{"formula": "rutile-type SnO2(110) slab with 4.7 HBr per nm² adsorbed on its originally bare surface", "case": "1.29 nm² cell", "xc": "r²SCAN+rVV10", "remark": "sensitive to the slab's thickness", "mean Bader charge of added Br bonded to 1 Sn [e]": -0.50, "d(Br-Sn), mean for added Br bonded to 1 Sn [angstrom]": 2.584}
{"formula": "TiO2-terminated tetragonal SrTiO3(001), initially clean, with 7.4 HCl nm⁻² adsorbed", "case": "1.21 nm² cell", "xc": "r²SCAN+rVV10", "remark": "a rebuilt layer, which a real surface needn't reach", "mean Bader charge of added Cl bonded to 1 Sr and 1 Ti [e]": -0.70, "⟨d_Cl–Sr⟩ for added Cl with 1 Sr and 1 Ti neighbors [angstrom]": 2.864, "avg. Cl–Ti bond length, added Cl coordinated by 1 Sr and 1 Ti atoms [angstrom]": 2.449}